DFT results

Task: estimate the WC result for FePdNi [I4mm].
Answer: average DOS within approximately ±0.2 eV of the Fermi level 0.803 states/eV per atom, average Fermi velocity 3.813 10⁵ m/s, spin polarisation in the vicinity of the Fermi level -56.85 % and maximum site-projected spin moment 2.848 Bohr magnetons

Task: estimate the DFT-PBEsol result for Ta6Mo [I4/mmm] (-1.5% biaxial strain in the (110) plane).
Answer: average DOS within approximately ±0.2 eV of the Fermi level 1.139 states/eV per atom, total energy per atom referenced to zero strain 6.727 meV atom⁻¹ and average in-plane stress (tensile positive) -4.566 GPa

Task: estimate the DFT (LDA) result for Y3Pt2Ni3 [P-62m] (at the lattice parameters of Y3Pt2Au3).
Answer: average DOS within approximately ±0.2 eV of the Fermi level 0.781 states/eV per atom

Task: estimate the DFT-PBEsol result for MgTaRh2 [P4/mmm].
Answer: average DOS within approximately ±0.2 eV of the Fermi level 0.803 states/eV per atom, average Fermi velocity 3.484 10⁵ m/s, Hill-averaged shear modulus GH 39.83 GPa, polycrystalline Young's modulus (Hill) 108.5 GPa, elastic stiffness c11 158.2 GPa and elastic stiffness c12 104.5 GPa

Task: estimate the r2SCAN+rVV10 result for Pt2NiSi3 [R3m].
Answer: average DOS within approximately ±0.2 eV of the Fermi level 0.366 states/eV per atom

Q: What does DFT-PBEsol give for Sc5Cu4Al [P4/mmm] (+1.5% strain applied along the [100] axis)?
A: The average DOS within approximately ±0.2 eV of the Fermi level is 0.709 states/eV per atom, the total energy per atom referenced to zero strain is 0.914 meV atom⁻¹ and the σ (uniaxial, tension positive) is 1.131 GPa.

Task: estimate the r2SCAN+rVV10 result for W2Mo5Co [Pmmm].
Answer: average DOS within approximately ±0.2 eV of the Fermi level 0.573 states/eV per atom, spin polarisation in the vicinity of the Fermi level 11.81 % and maximum site-projected spin moment 1.818 Bohr magnetons

Task: estimate the MS2 result for Nb2TaMo6 [C2/m] (-4.5% [100] uniaxial strain, lateral dimensions fixed).
Answer: average DOS within approximately ±0.2 eV of the Fermi level 0.490 states/eV per atom

Task: estimate the DFT-HSE06 result for Zr2Co3Ni [R-3m].
Answer: average DOS within approximately ±0.2 eV of the Fermi level 0.813 states/eV per atom

Task: estimate the DFT-r2SCAN result for Pd7In [I4/mmm] (-1.5% strain applied along the [001] axis).
Answer: average DOS within approximately ±0.2 eV of the Fermi level 1.193 states/eV per atom and σ (uniaxial, tension positive) -1.073 GPa

Q: What does DFT-PBEsol give for CV2 [P-3m1] (under biaxial strain of -1% in the (11-20) plane)?
A: The average DOS within approximately ±0.2 eV of the Fermi level is 0.543 states/eV per atom, the average Fermi velocity is 2.191 10⁵ m/s, the total energy per atom referenced to zero strain is 3.515 meV atom⁻¹ and the average in-plane stress (tensile positive) is -5.333 GPa.

Q: What does DFT-r2SCAN give for Ba3Pb4 [Immm]?
A: The average DOS within approximately ±0.2 eV of the Fermi level is 0.596 states/eV per atom.

Q: What does DFT-PBEsol give for GeSn8C [R3m] (at 1 GPa)?
A: The average DOS within approximately ±0.2 eV of the Fermi level is 0.227 states/eV per atom.

Task: estimate the DFT-r2SCAN result for UZnGa [P63/mmc].
Answer: average DOS within approximately ±0.2 eV of the Fermi level 0.765 states/eV per atom, spin polarisation in the vicinity of the Fermi level 27.01 % and maximum site-projected spin moment 2.466 Bohr magnetons

Q: What does LDA (VWN) give for Y2Pt6Al [C2/m]?
A: The average DOS within approximately ±0.2 eV of the Fermi level is 0.442 states/eV per atom.

Task: estimate the DFT-r2SCAN result for KBiNb2O6 [I-42m].
Answer: average DOS within approximately ±0.2 eV of the Fermi level 0.341 states/eV per atom

Q: What does r2SCAN+rVV10+SOC give for Au8Ge [I4/mmm] (remark: doubtful)?
A: The average DOS within approximately ±0.2 eV of the Fermi level is 0.307 states/eV per atom.

Q: What does r2SCAN+D3(BJ) give for Ga3AlPSb3 [R3m] (+1% biaxial strain in the (0001) plane)?
A: The average DOS within approximately ±0.2 eV of the Fermi level is 0.034 states/eV per atom.

Task: estimate the BLYP result for Ga5N3P2 [R3m] (+1.5% biaxial strain in the (0001) plane).
Answer: average DOS within approximately ±0.2 eV of the Fermi level 0.045 states/eV per atom

Task: estimate the DFT-r2SCAN result for Hf4TiN4 [I4/m].
Answer: average DOS within approximately ±0.2 eV of the Fermi level 0.436 states/eV per atom

Task: estimate the DFT-PBEsol result for Fe2AsTe [P63/mmc].
Answer: average DOS within approximately ±0.2 eV of the Fermi level 1.028 states/eV per atom, spin polarisation in the vicinity of the Fermi level -13.00 %, Hill-averaged shear modulus GH 49.60 GPa, polycrystalline Young's modulus (Hill) 128.6 GPa, elastic stiffness c11 188.6 GPa and elastic stiffness c12 84.58 GPa

Q: What does DFT-PBEsol give for Sc3Co4Zn [R-3m]?
A: The average DOS within approximately ±0.2 eV of the Fermi level is 0.528 states/eV per atom.

Task: estimate the DFT-PBEsol result for TaCo3 [I4/mmm].
Answer: average DOS within approximately ±0.2 eV of the Fermi level 1.101 states/eV per atom, average Fermi velocity 2.419 10⁵ m/s, spin polarisation in the vicinity of the Fermi level -30.72 % and maximum site-projected spin moment 0.877 Bohr magnetons

Task: estimate the DFT-r2SCAN result for Pd2NiGe4 [R-3m] (at the lattice parameters of Pd2NiSn4).
Answer: average DOS within approximately ±0.2 eV of the Fermi level 0.512 states/eV per atom